Ho2Ag4InAl (P4/mmm); DFT (r2SCAN); ΔHf -0.38 eV atom⁻¹
AgLuSe2 (P212121); r²SCAN, averaged at 300 K; average hole effective mass 0.62 m₀
Ca2CoNbO6 (R-3); r²SCAN+U; cell volume per atom 11.1 A^3/atom
SrTh(PO4)2 (P-1); DFT (r2SCAN); modulus of rigidity (G) 56 GPa; Young's modulus of elasticity 145 GPa
BaBeAlI7 (P1); r²SCAN+rVV10; min ω_opt(Γ) 12 cm⁻¹; max. Gamma-point phonon frequency (incl. LO/TO splitting) 486 cm⁻¹
RbLiCl2 (Cmcm); DFT (r2SCAN); electronic contribution to the dielectric constant 2.38; min ω_opt(Γ) 26 cm⁻¹; max. Gamma-point phonon frequency (incl. LO/TO splitting) 412 cm⁻¹; mean infrared-active phonon frequency 32 cm⁻¹
Hf2Cu (I4/mcm); anisotropic Eliashberg theory in r²SCAN; r2SCAN superconducting critical temperature from the anisotropic Eliashberg equations 8.0 K
HgPd2Se3 (P-3m1); r²SCAN+rVV10, for the best-conducting or the mean polarisation (remark: above a zero of ε1 at 0.25 eV that is too damped to count); lowest plasmon energy (best-conducting or mean polarization) 19.57 eV